First-principles data

Task: estimate the RPBE//rev-vdW-DF2 result for *SiF4 → *SiF3 + *F on t-MoSi2(112) (tetragonal phase, Si-terminated) (remark: not checked against measurements).
Answer: reaction energy (each species adsorbed separately) -0.93 eV